Compound	Space group	Case	Theory	Remark	Result
CuAu-I ordered InGaAs<sub>2</sub>	-	Si<sub>In</sub>–v<sub>Ga</sub>, an ordered alloy, in its lowest form at each charge	DD-r²SCAN	not checked against measurements	lowest principal value of the force dipole tensor at defect charge q = 0 (positive when it dilates the crystal) -14.8 eV; middle principal value of the elastic dipole tensor P<sub>ij</sub> at q = 0 (positive = expands the crystal) -11.6 eV; P<sub>1</sub> in the 0 charge state (elastic dipole principal values ordered P<sub>1</sub> ≥ P<sub>2</sub> ≥ P<sub>3</sub>, positive for dilatation of the crystal) -5.6 eV
boron-doped wurtzite GaN (8.33% of cation sites)	-	(0001) film at +2% biaxial strain, one quasi-random Ga44B4N48 cell	DFT-r2SCAN	not checked against measurements	lattice constant a 3.194 Å; c-axis length 5.055 Å
the gas-phase reaction Zr(OEt)4 + NH3 → Zr(NH2)(OEt)3 + EtOH	-	-	ωB97M(2)//PBE0-D3(BJ)	not checked against measurements	reaction enthalpy ΔH<sub>r</sub> at T = 298 K 81.1 kJ mol⁻¹
W(110) surface, no adsorbates or surface termination groups	-	reaction H2 → H* + H* (dissociative adsorption), 1.13 nm² cell	rev-vdW-DF2//r²SCAN+rVV10	r2SCAN+rVV10 missed its lab check on barriers	E<sub>a</sub> (relative to the adsorbed state) 0.06 eV; relative energy of the transition state (zero = separated reactants) -0.36 eV; barrier for the reverse reaction 1.08 eV
calcium and niobium co-doped Hf<sub>0.5</sub>Zr<sub>0.5</sub>O<sub>2</sub>, monoclinic P21/c polymorph, 6.25% and 12.5% of cation sites respectively	-	stress-free, one quasi-random Hf13Zr13Nb4Ca2O64 cell	DFT-r2SCAN	not checked against measurements	energy difference from the polar Pca2_1 phase, E − E(Pca2_1) -68.5 meV per formula unit
fcc Cu Σ3 (55-4)/(-1-18) [1-10] asymmetric tilt grain boundary	-	-	DFT-r2SCAN	not checked against measurements	work of separation from the relaxed surface energies of the pristine crystal 2.82 J m⁻²; work of separation of the perfect crystal along the grain boundary planes 3.50 J m⁻²
an O vacancy with added H near the interface of amorphous HfO2 on amorphous In2O3	-	1.3 Å into the amorphous In2O3 from interface 1	HISS	one site in one model; one charge is only metastable; the glass itself may hold the carrier; the passivant doesn't stay bonded at the defect; its depth differs with its charge; the same calculation in HSE06 missed its lab check	defect level (+3/+1) above E<sub>V</sub> of a-In<sub>2</sub>O<sub>3</sub> 3.36 eV
titanium trialuminide	I4/mmm	W<sub>Al</sub>, the 2b Al site, D022 structure	r²SCAN + defect scattering theory	not checked against measurements	orientationally averaged specific residual resistivity (dilute limit) 14.6 μΩ cm per at.%; a-axis residual resistivity per atomic percent in the dilute limit 11.9 μΩ cm per at.%; c-axis residual resistivity per atomic percent in the dilute limit 20.2 μΩ cm per at.%